Simulation summary

MgZn4Se4Te (Imm2, orthorhombic) (-3.6% biaxial (001) strain at constant perpendicular cell length) was studied in r²SCAN, where its average nearest-neighbor distance equals 2.436 Å, its minimum distance from Zn to its nearest neighbors equals 2.412 Å and its longest Zn–neighbour distance in the first coordination sphere equals 2.549 Å.
wurtzite manganese telluride was studied in PBEsol (remark: not the ground state), where its total magnetic moment per atom equals 2.5 μB/atom.